DFT results

| crystal | space group | functional | energy of mixing from Sr3Ti2O7 and Ba3Ti2O7 in the I4/mmm structure [meV/atom] | hole mass (harmonic mean over directions) [m_e] |
|---|---|---|---|---|
| BaSr5Ti4O14 | Cmmm | PBEsol | 1.688 | 1.287 |